Simulation summary

InGaZnO4 in the amorphous state, Ga atom (bonded to 4 O; 2.36 Å from the defect) at an O vacancy (charge +2; the missing O was bonded to 1 In, 1 Ga and 1 Zn; nearest metals In at 2.1 Å, Zn at 2.2 Å, Ga at 2.4 Å, Zn at 2.9 Å and Zn at 3.0 Å) / r2SCAN (remark: not checked against measurements; a learned potential made the glass; without the cell's charged background, about 0.2 eV higher per unit of positive charge; with the core hole its sign may differ) / Ga 1s BE shift (initial state only) vs. mean Ga BE of the defect-free film 0.03 eV / initial-state Ga 1s core-level binding energy shift relative to the same atom in the defect-free structure 0.23 eV